{"compound": "Au4Ga3Sb3", "space_group": "P3m1, trigonal", "method": "r2SCAN meta-GGA", "mean Bader atomic volume of gold [Å³]": 23.9, "mean Bader atomic volume of gallium [Å³]": 17.0, "mean Bader atomic volume of antimony [Å³]": 24.9}
{"compound": "Er4Sb3", "space_group": "I-43d, cubic", "method": "r2SCAN+rVV10", "mean Bader atomic volume of erbium [Å³]": 18.1, "mean Bader atomic volume of antimony [Å³]": 37.3}
{"compound": "Ba3InBi", "space_group": "C2/m", "method": "r2SCAN+rVV10", "mean Bader atomic volume of barium [Å³]": 33.4, "mean Bader atomic volume of indium [Å³]": 51.8, "mean Bader atomic volume of bismuth [Å³]": 57.9}
{"compound": "Te3Cl2", "space_group": "P21/c", "method": "r2SCAN+rVV10", "mean Bader atomic volume of tellurium [Å³]": 32.3, "mean Bader atomic volume of chlorine [Å³]": 28.8}
{"compound": "MoO2 (molybdenum(IV) oxide)", "space_group": "Pnma, orthorhombic", "method": "r2SCAN+U", "mean Bader atomic volume of molybdenum [Å³]": 10.9, "mean Bader atomic volume of oxygen [Å³]": 12.4}
{"compound": "C5NCl5", "space_group": "Pc, monoclinic", "method": "r2SCAN+rVV10", "mean Bader atomic volume of carbon [Å³]": 8.4, "mean Bader atomic volume of nitrogen [Å³]": 14.5, "mean Bader atomic volume of chlorine [Å³]": 28.0}
{"compound": "Sr5AgAu2", "space_group": "I4/mcm, tetragonal", "method": "r2SCAN meta-GGA", "mean Bader atomic volume of strontium [Å³]": 25.3, "mean Bader atomic volume of silver [Å³]": 58.6, "mean Bader atomic volume of gold [Å³]": 43.0}
{"compound": "KTlNiF6", "space_group": "P-31c, trigonal", "method": "r2SCAN+U", "mean Bader atomic volume of potassium [Å³]": 20.8, "mean Bader atomic volume of thallium [Å³]": 15.7, "mean Bader atomic volume of nickel [Å³]": 8.8, "mean Bader atomic volume of fluorine [Å³]": 16.6}
{"compound": "K2TcO2F4", "space_group": "C2/m, monoclinic", "method": "r2SCAN meta-GGA", "mean Bader atomic volume of potassium [Å³]": 18.5, "mean Bader atomic volume of technetium [Å³]": 8.9, "mean Bader atomic volume of oxygen [Å³]": 15.3, "mean Bader atomic volume of fluorine [Å³]": 14.2}
{"compound": "Ni6AlSn", "space_group": "P4/mmm", "method": "r2SCAN meta-GGA", "mean Bader atomic volume of nickel [Å³]": 12.4, "mean Bader atomic volume of aluminum [Å³]": 5.2, "mean Bader atomic volume of tin [Å³]": 14.6}
{"compound": "ScHCl", "space_group": "R-3m, rhombohedral", "method": "r2SCAN+rVV10", "mean Bader atomic volume of scandium [Å³]": 10.9, "mean Bader atomic volume of hydrogen [Å³]": 8.5, "mean Bader atomic volume of chlorine [Å³]": 26.5}
{"compound": "CdZnSe2", "space_group": "Pnma, orthorhombic", "method": "r2SCAN+rVV10", "mean Bader atomic volume of cadmium [Å³]": 20.4, "mean Bader atomic volume of zinc [Å³]": 14.6, "mean Bader atomic volume of selenium [Å³]": 31.1}
{"compound": "BaAgTe2Se4", "space_group": "I-42m", "method": "r2SCAN+rVV10", "mean Bader atomic volume of silver [Å³]": 21.4, "mean Bader atomic volume of barium [Å³]": 27.0, "mean Bader atomic volume of tellurium [Å³]": 30.1, "mean Bader atomic volume of selenium [Å³]": 29.4}
{"compound": "Ru4Ga3Al", "space_group": "Pmmm, orthorhombic", "method": "r2SCAN meta-GGA", "mean Bader atomic volume of ruthenium [Å³]": 17.5, "mean Bader atomic volume of gallium [Å³]": 10.8, "mean Bader atomic volume of aluminum [Å³]": 5.0}
{"compound": "AuCl (aurous chloride)", "space_group": "I4_1/amd, tetragonal", "method": "r2SCAN+rVV10", "mean Bader atomic volume of gold [Å³]": 23.5, "mean Bader atomic volume of chlorine [Å³]": 25.0}
{"compound": "POCl3", "space_group": "Pnma, orthorhombic", "method": "r2SCAN+rVV10", "mean Bader atomic volume of phosphorus [Å³]": 5.1, "mean Bader atomic volume of oxygen [Å³]": 18.8, "mean Bader atomic volume of chlorine [Å³]": 31.0}